HSE06 (partly with r2SCAN force constants) + T-matrix gives a substitutional Na impurity at the Ga site (NaGa) in gallium(III) nitride (GaN) (charge +1, 3 unpaired electrons) (remark: not checked against measurements; the defect's scattering is probably a little low; a charged defect's resonance can depend on the cell's size; leaves out scattering by the defect's spin or reorientation; the change in the bonds probably reaches beyond the atoms calculated; from a small supercell, whose images affect the defect strongly) a ν_res, lowest resonant scattering frequency of phonons, sharp or broad, from phase shifts of 3.7 THz.
ωB97M-V/SMD//B3LYP-D4 gives the second saddle point on the path by which water cleaves the Si–O bond of the SiO2 model compound Si(OSiH3)F2-OSiH3 in aqueous solution (2 further explicit waters, in pure water, associative path; at this point: H transfer) a bond order (Wiberg) of the Si–O linkage to the departing fragment of 0.62, an intrinsic atomic orbital (IAO) charge on the Si center of 1.98 e and an IAO charge on the leaving O of -1.03 e.
Experiment gives ZnSe (F-43m) a defect level above the valence band of 430 meV (for Ag, acceptor). DD-r2SCAN gives a substitutional Ag impurity at the Zn site (AgZn) in zinc(II) selenide (ZnSe) (net spin 1 μB at charge 0 and 0 μB at charge -1) an acceptor ionization energy (0/-) of 0.54 eV and a (0/-) thermodynamic transition level below the conduction band edge of 2.27 eV.
r2SCAN+rVV10//rev-vdW-DF2 predicts that the SiH3OCH3* → SiH2OCH3* + H* elementary reaction on Si-terminated ZrSi2 ((021) facet, axes c < a < b) (remark: not checked against measurements) has a ΔE_r (each adsorbed species calculated separately) of -1.13 eV.
HSE06 + one-dimensional multiphonon theory gives Se on C's site in C in Fd-3m (net spin 0 μB at charge 0 and 1 μB at charge -1, in a metastable form at charge 0) (remark: such values missed their lab check badly, and real capture can be far faster) a direct non-radiative multiphonon capture cross-section for electrons at 300 K, defect initially in charge state 0 of 1.9e-15 cm², a direct non-radiative multiphonon capture cross-section for electrons at 150 K, defect initially in charge state 0 of 2.8e-15 cm², a direct non-radiative multiphonon capture cross-section for electrons at 450 K, defect initially in charge state 0 of 1.4e-15 cm², a C_n (300 K, direct multiphonon capture, defect charge q = 0 before capture) of 3.2e-08 cm³/s and a thermal activation energy of σ_n near 300 K, electron capture at q = 0 of -0.02 eV.
r2SCAN+rVV10 on r2SCAN geometries predicts that brittle cleavage along a (111) sheet of Cr solutes occupying Rh lattice sites in metallic rhodium (Rh) in Fm-3m, no. 225 (4.0 Cr per nm² or 1 per 4 primitive cells of the plane, neutral cell, cut between atomic planes 2.19 Å apart) (remark: not checked against measurements; r2SCAN probably overstates the clean faces' magnetism) has a relaxed W_sep (total for the two surfaces) of 5.34 J m⁻².
r2SCAN+rVV10 on rescaled r2SCAN geometries gives interstitial P in Ni2Al3 in P-3m1 (most stable site, P taken from PH3 with release of H2) (remark: not checked against measurements) a dissolution energy neglecting zero-point vibrations of 0.64 eV and a solution energy with zero-point vibrational energy (ZPVE) evaluated at the r2SCAN level of 0.45 eV.
PBEsol on r2SCAN geometries predicts that Ti impurity in iridium dioxide (IrO2) in P42/mnm, no. 136 (rich limits set by the pure elements or spontaneous vacancies, ignoring other compounds) (remark: the same calculation in r2SCAN missed its lab check; this route is in doubt) has a Q (V_Ir mechanism, equilibrium, Ir-rich, from the most stable site) of 7.57 eV and an equilibrium E_a for Ir-vacancy-assisted diffusion from the ground-state site, O-rich of 4.92 eV.
RPBE on rescaled r2SCAN geometries predicts that a free-standing 2.92 nm thick (111) film of TaN in Fm-3m (23 atomic layers, both faces Ta-terminated, 300 K, current along [1-21]) (remark: not checked against measurements) has a Sharvin conductance per unit width with E_F shifted by -0.2 eV of 34.5 G₀/nm, a Sharvin conductance per unit width with E_F shifted by -0.1 eV of 33.8 G₀/nm, a Sharvin conductance per unit width with E_F shifted by +0.1 eV of 34.4 G₀/nm and a Sharvin conductance per unit width with E_F shifted by +0.2 eV of 37.3 G₀/nm.
HSE06+D3(BJ) predicts that the V_O + 2F defect close to the a-Al2O3/1L-WSe2 interface (1.7 Å into the amorphous Al2O3 from interface 1) (remark: one site in one model; a lower structure may be missing; not checked against measurements) has a binding energy (positive if bound) relative to 2 free F atoms (Fermi level at the VBM of monolayer WSe2) of 11.03 eV.
LDA predicts that a WS2 6-layer with stacking sequence AbA/BcB/CaC/BcB/CaC/AbA (sites lettered from the bottom, anions in capitals) (remark: not checked against measurements; the LDA lacks long-range dispersion) has an interlayer adhesion energy per interface of 12.09 meV/Å².
r2SCAN+rVV10 predicts that α-In2Se3-type monolayer Al2S2Se (S-Al-Se-Al-S, bottom to top) (in a form with sixfold metals and the middle anion centred (AbCaB), on the polar form's lattice) (remark: not checked against measurements) has an energy relative to the polar phase of 109.91 meV per 5-atom cell.
r2SCAN predicts that F on O's site in HfZrO4 in Pc (polar orthorhombic phase, Hf and Zr in alternate (001) planes, charge 0, at a 3-fold site of O, C1 symmetry) has a minimum F-Zr bond distance at the defect site of 2.201 Å and a total spin magnetic moment of 1 μB.
HSE06 predicts that the N–N complex (NO–NO) in IGZO (InGaZnO4) in P2/m, no. 10 (Ga and Zn ordered in rows, charge +1, spin 1/2, on the O site with 2 Ga and 2 Zn at a mean 1.99 Å and the O site with 2 Ga and 2 Zn at a mean 1.99 Å, about C2h symmetry, nucleus: Zn with 4 O at 1.97 to 2.25 Å and 1 N at 2.29 Å, 2.29 Å from the atom with the most spin, mean of 4 alike) has a quadrupole coupling constant of ⁶⁷Zn of 17.2 MHz, an EFG asymmetry parameter η of 0.41, a Voronoi atomic spin population ρ of 0.023 electrons, a l = 0 projected spin population in the atom's PAW sphere of 0.004 electrons, a p-orbital spin population in the atom's PAW sphere of 0.007 electrons and a d-projected spin magnetization within the atom's PAW sphere of 0.007 electrons.
r2SCAN + defect scattering theory gives Mg on Si's site near Si on Co's site in cobalt disilicide (CoSi2) in Fm-3m, no. 225 (remark: not checked against measurements) a residual resistivity per atomic percent in the dilute limit of 9.47 μΩ cm per at.%.
HSE06 predicts that the H-decorated V_O near the interface of HfO2/SiO2/Si(001) (0.1 Å into the amorphous SiO2 from interface 1, the upper (001) face of Si against SiO2) (remark: one site in one model; not checked against measurements) has an E_b(H) at constant q = 0 (vs. free H atom, E_b > 0 means bound) of 1.26 eV, an E_b(H) at constant q = -1 (vs. free H atom, E_b > 0 means bound) of 3.63 eV, a BE relative to gas-phase atomic H (E_F − E_V = 0 in Si, positive = favorable binding) of 2.16 eV, a hydrogen binding energy referenced to the free atom for a Fermi level in the middle of the silicon band gap (positive when bound) of 1.59 eV and a H binding energy with respect to the isolated atom, Fermi energy at the conduction-band edge of Si (positive if binding is favourable) of 1.63 eV.
RPBE gives Ge→Ru substitution (Ge in place of Ru) at the Σ3 (111)[1-10] symmetric tilt GB in CsCl-structure RuAl (one solute atom per 0.62 nm²) (remark: not checked against measurements) a lowest segregation energy, referenced to a substitutional site in bulk RuAl (negative values favour segregation) of -0.89 eV.
RPBE//rev-vdW-DF2 predicts that CHC(C)CH(O)CC* → CHC(C)CHO* + C2* on Ir(100) (remark: not checked against measurements) has a ΔE_r (each adsorbed species calculated separately) of -0.70 eV.
PBEsol on rescaled r2SCAN geometries gives He at a vacancy trap on the Si sublattice of titanium monosilicide (TiSi) in Pnma, no. 62 (remark: not checked against measurements) a log₁₀ c_v for 50% He trapping at 100 °C (c_v in vacancies per host atom) of -37.3, a log₁₀ c_v for 50% He trapping at 400 °C (c_v in vacancies per host atom) of -20.8 and a log₁₀ c_v for 50% He trapping at 800 °C (c_v in vacancies per host atom) of -13.1.
HSE06 on r2SCAN geometries gives an In atom (bonded to 6 O; 3.82 Å from the defect) at an O vacancy (charge +2; the missing O was bonded to 1 In and 2 Ga; nearest metals Ga at 1.8 Å, In at 2.4 Å, Ga at 2.7 Å, Ga at 3.2 Å and In at 3.6 Å) in amorphous oxide with a metal composition of In:Ga:Zn = 1:1:2 (remark: such values missed their lab check, which had only other elements; a learned potential made the glass) a ¹¹⁵In quadrupolar coupling constant C_Q of 120 MHz.
HSE06 on r2SCAN geometries predicts that a Zn atom (bonded to 4 O; 2.89 Å from the defect) at an O vacancy holding two H (charge +2; as one H on metal and a hydroxyl; the missing O was bonded to 2 Ga and 1 Zn; nearest metals Ga at 1.9 Å, Ga at 1.9 Å, Ga at 2.9 Å, Zn at 3.0 Å and Zn at 3.3 Å) in amorphous GaZnO_x (Ga/Zn = 1/2) (remark: such values missed their lab check; a learned potential made the glass) has a ⁶⁷Zn quadrupole coupling constant (C_Q) of 24.1 MHz.
r2SCAN gives the vacancy–S complex (VGa–SO) in beta-gallia in C2/m, no. 12 (on the Ga site with 4 O neighbours at a mean 1.84 Å and the O site with 3 Ga neighbours at a mean 1.87 Å, net spin 0 μB at charge +3 and 1 μB at charge +2) (remark: it has rearranged away from the named sites; the same atoms are lower as another defect; one charge is never the lowest (negative U); this method missed its lab check) a (3+/2+) thermodynamic transition level above the valence band edge of 2.39 eV and a (3+/2+) thermodynamic transition level below the conduction band edge of 0.63 eV.
LDA gives monolayer MgBr2 on monolayer SnSe2 (parallel, AbC AbC → AbC BcA sliding) (sites lettered from the bottom, anions in capitals, strained to a common lattice) (remark: not checked against measurements) a lattice parameter of 3.765 Å, a change in the electrostatic potential discontinuity, top-side minus bottom-side vacuum of -34.9 mV, a switchable P_2D (half the absolute change in vertical dipole per area) of 0.155 pC/m, a sliding energy barrier from AbC AbC stacking of 15.15 meV per unit cell, a sliding energy barrier per unit area, starting from AbC AbC stacking of 1.234 meV/Å² and a barrier for layer sliding away from the AbC BcA registry of 8.85 meV per unit cell.
r2SCAN+rVV10//rev-vdW-DF2 gives the reaction H2* → 2 H* on Mo(321) precovered with 9.0 CO per nm² (1.11 nm² cell) (remark: the same calculation in rev-vdW-DF2 missed its lab check on clean surfaces' barriers; the layer has a lower arrangement that the search missed; the search may have missed a lower arrangement of the layer) an activation energy from the adsorbed reactant of 0.18 eV, an apparent activation barrier, referenced to the gas-phase reactant of -0.13 eV and a transition-state destabilization relative to the clean surface, both energies referenced to the gas (positive = less stable) of 0.43 eV.